AuNbZrHf (space group P4mm), Mössbauer hyperfine parameters of 197Au / DFT-r2SCAN / QS(Au): -2.94 mm/s / EFG tensor eigenvalue V_zz for Au: -27.7 ×10²¹ V/m² / gold electric field gradient (EFG) asymmetry parameter: 0.00
Sn2PdIr (space group Pmc21), Mössbauer hyperfine parameters of 193Ir / DFT-r2SCAN / QS(Ir): -2.66 mm/s / EFG tensor eigenvalue V_zz for Ir: -17.0 ×10²¹ V/m² / iridium electric field gradient (EFG) asymmetry parameter: 0.34
IrRh2Co (space group I4/mmm) / r2SCAN + SOC / MAE density: -5.65 MJ/m³ / anisotropy energy E_ani: -1.9 meV per magnetic atom
Pt2Sr2Si (space group C2/c) / DFT-r2SCAN / EFG tensor eigenvalue V_zz for Pt: 38.8 ×10²¹ V/m² / platinum electric field gradient (EFG) asymmetry parameter: 0.41
AlIn2Sb3 (space group I-4m2), O-for-Sb substitution, 4f position, fractional coordinates 0, 0.5, 0.58 / DFT-HSE06 / ε(+/−) − E_v: 0.51 eV / E_c − ε(+/−): 0.43 eV
GaCoHf4 (space group P4/mcc) / r2SCAN + SOC / MAE density: -0.043 MJ/m³ / anisotropy energy E_ani: -0.031 meV per magnetic atom
SrIr2Sn2 (space group I4/mmm) / DFT-r2SCAN / Ir quadrupolar coupling constant C_Q (absolute value): 18.8 MHz / highest nuclear quadrupole resonance frequency of iridium: 9.42 MHz
Bi2Se3 (bismuth(III) selenide) (space group P21/m) / r2SCAN+rVV10 / Bi root mean square displacement (1D RMSD) at 0 K: 0.038 Å / Se root mean square displacement (1D RMSD) at 0 K: 0.046 Å